crystal; functional; work of separation (WoS) [J m⁻²]; shortest nearest-neighbour distance across the interface [Å]; contact potential difference Φ(film) − Φ(substrate) [eV]
monoclinic TiO(20-1)/trigonal Sb2Te(0001) interface; r2SCAN+rVV10; 1.47; 2.69; -1.58